Calculated properties

r2SCAN ΔSCF on r2SCAN+rVV10 geometries gives a C atom (in C4H10N; bonded to 2 H, N and C; one of 2 alike) of the adsorbed product of the step SiH2(NEt2)2 → SiH2(NEt2)* + NEt2* on clean TiN(100) (coverage 0.86 per nm²) (remark: not checked against measurements; the program warned about the relaxation's electronic state; the product may have lower forms) an initial-state part of the C 1s shift (relative to C bonded to 2 H, N and C in gaseous SiH2(NEt2)2, after adding the adsorbate-free surface's work function) of -0.08 eV.
r2SCAN ΔSCF on r2SCAN+rVV10 geometries predicts that a C atom (bonded to H, 2 C and Hf; one of 5 alike) of intact adsorbed HfCp(NMe2)3 on uncovered, distorted (100) face of TaN in its cubic phase (coverage 0.65 per nm²) (remark: not checked against measurements; the thin slab distorts; the surface is metastable, as it has a lower form; the slab is probably too thin, so it may be 0.4 eV off; a bond of the surface opens) has an initial-state part of the C 1s shift (relative to C bonded to H, 2 C and Hf in gaseous HfCp(NMe2)3, after adding the adsorbate-free surface's work function) of 0.28 eV.
r2SCAN ΔSCF on r2SCAN+rVV10 geometries gives a C atom (bonded to 3 H and Si; one of 2 alike) of intact adsorbed SiMe2Cl2 on clean Ru(0001) surface (coverage 0.99 per nm²) (remark: not checked against measurements; at best metastable, as a reacted form is lower) an initial-state part of the C 1s shift (relative to C bonded to 3 H and Si in gaseous SiMe2Cl2, after adding the adsorbate-free surface's work function) of 1.38 eV.